Compound	Case	Method	Remark	Result
polar orthorhombic (Pca21) Hf0.5Zr0.5O2 with Ti on 6.25% of the cation sites	clamped to the polar phase's (001) plane at 0% biaxial strain, in its own lowest orientation, one quasi-random Hf15Zr15Ti2O64 cell	r²SCAN	not checked against measurements	smallest of the three pseudocubic lattice parameters 5.031 Å; intermediate pseudo-cubic cell parameter 5.065 Å; long-axis lattice parameter of the pseudocubic cell 5.265 Å
a-In–Ga–Zn–O with cation ratio In:Ga:Zn = 3:1:2	Zn atom (bonded to 4 O; 2.37 Å from the defect) at an O vacancy holding two H (charge +2; as one H on metal and a hydroxyl; the missing O was bonded to 1 In, 1 Ga and 2 Zn; nearest metals Zn at 1.7 Å, Ga at 2.0 Å, Zn at 2.1 Å, In at 3.0 Å and Ga at 3.4 Å)	r²SCAN	such values missed their lab check; a learned potential made the glass; includes a lasting rearrangement of the glass	QCC C_Q for Zn-67 -22.2 MHz; EFG asymmetry parameter η 0.56